First-principles data

compound & symmetry & functional & remark & highest zone-center phonon frequency [cm⁻¹] \\
\hline
CsAgOsO4 & I-4 & r2SCAN+D3(BJ) & without LO-TO splitting & 870 \\